Simulation summary

Calculations on monoclinic NbW$_{3}$CN$_{3}$ (Cm, #8) with MACE-MPA-0 (machine-learned potential) yield an energy of formation of -0.36 eV/atom.
With DFT (LDA), we obtain for trigonal Ge$_{2}$InGaTe$_{5}$ (P3m1, #156) (remark: doubtful: it includes the strain energy of another functional's geometry) an energy of formation of -0.10 eV/atom.
Calculations on Tl2Ga2SeTe3 (Pma2) with revPBE (remark: doubtful: it includes the strain energy of another functional's geometry) yield an energy of formation of -0.42 eV/atom.
With rev-vdW-DF2, we obtain for TaPt2Te6 (C2/m) an energy of formation of -0.26 eV/atom.
With DFT-PBEsol, we obtain for rhombohedral Sr$_{2}$CaGa$_{3}$Ge$_{3}$H$_{3}$ (R3, #146) an energy of formation of -0.52 eV/atom.
With DFT-PBE, we obtain for cubic Mo$_{3}$SiC$_{4}$ (P$\bar{4}$3m, #215) an energy of formation of 0.42 eV/atom.
With DFT-PBEsol, we obtain for tetragonal CoNiSn$_{4}$ (P4/mmm, #123) an energy of formation of -0.20 eV/atom.
Calculations on Gd3Ge2Si3 (P-62c) with PBE+U yield an energy of formation of -0.63 eV/atom.
With DFT-PBE, we obtain for Ag2GaAlO4 (P-6m2) an energy of formation of -1.60 eV/atom.
With DFT-PBEsol, we obtain for monoclinic MgSn$_{2}$CoO$_{4}$ (Pm, #6) an energy of formation of -1.31 eV/atom.
With DFT-r2SCAN, we obtain for orthorhombic TlAlPAs (Pmm2, #25) an energy of formation of -0.26 eV/atom.
Calculations on rhombohedral TiVC$_{2}$ (R$\bar{3}$m, #166) with LAK yield an energy of formation of -0.75 eV/atom.
Calculations on tetragonal Cs$_{2}$Ge$_{2}$Cl$_{3}$Br$_{3}$ (P$\bar{4}$m2, #115) with DFT-PBE yield an energy of formation of -1.28 eV/atom.
Calculations on orthorhombic Nb$_{3}$AsP$_{2}$ (Fdd2, #43) with LAK (remark: doubtful: it includes the strain energy of another functional's geometry) yield an energy of formation of -0.92 eV/atom.
Calculations on orthorhombic CrNb$_{2}$CN$_{2}$ (Imm2, #44) with MACE-MPA-0 (machine-learned potential) yield an energy of formation of -0.63 eV/atom.
With SevenNet-l3i5 (machine-learned potential), we obtain for KBiF4 (R-3m, #166) an energy of formation of -2.65 eV/atom.
With DFT (LDA), we obtain for trigonal WMoSTe$_{3}$ (P3m1, #156) (remark: doubtful: it includes the strain energy of another functional's geometry) an energy of formation of -0.30 eV/atom.
Calculations on rock salt TaC (Fm$\bar{3}$m, #225) with DFT-PBE yield an energy of formation of -0.65 eV/atom. In the lab, TaC (Fm-3m) shows a formation enthalpy of -34.1 kcal/mol (298.15 K).
With AM05, we obtain for orthorhombic SrAg$_{2}$ZrTe$_{4}$ (Cmm2, #35) an energy of formation of -0.68 eV/atom.
With MACE-MPA-0 (machine-learned potential), we obtain for Ta3PbS6 (P63/mcm) an energy of formation of -1.06 eV/atom.
With SevenNet-l3i5+D3(BJ) (machine-learned potential), we obtain for tetragonal NaLaPb$_{2}$O$_{6}$ (I$\bar{4}$2m, #121) an energy of formation of -1.65 eV/atom.
Calculations on monoclinic Cu$_{3}$BrI$_{2}$ (Cc, #9) with vdW-DF yield an energy of formation of -0.48 eV/atom.
With DFT-r2SCAN, we obtain for vacancy-ordered double perovskite Rb$_{2}$SeBr$_{6}$ an energy of formation of -1.17 eV/atom.
Calculations on monoclinic In$_{4}$GaP$_{3}$Sb$_{2}$ (Cm, #8) with DFT-PBEsol yield an energy of formation of -0.13 eV/atom.
Calculations on TiMoSe4 (P-6m2) with rev-vdW-DF2 yield an energy of formation of -0.84 eV/atom.
With SevenNet-0+D3(BJ) (machine-learned potential), we obtain for a freestanding sheet of Bi$_{2}$Te$_{3}$ an energy of formation of -0.17 eV/atom.
With PBE+U, we obtain for AgCr11O17 (R3m) an energy of formation of -2.05 eV/atom.
With PBE+D3(BJ), we obtain for W2S3Se (P-3m1) an energy of formation of -0.84 eV/atom.
With PBE+U, we obtain for orthorhombic Tl$_{5}$CrF$_{9}$ (Pmc2$_{1}$, #26) an energy of formation of -2.30 eV/atom.
With DFT-r2SCAN, we obtain for monoclinic Ge$_{2}$As$_{2}$STe$_{4}$ (Cm, #8) an energy of formation of 0.01 eV/atom.
Calculations on hexagonal Mn$_{3}$Ge (P6$_{3}$/mmc, #194) with DFT-PBE yield an energy of formation of -0.05 eV/atom.
Calculations on orthorhombic Pb$_{2}$NbSnO$_{6}$ (Pmm2, #25) with DFT-PBE (remark: doubtful: it includes the strain energy of another functional's geometry) yield an energy of formation of -1.59 eV/atom.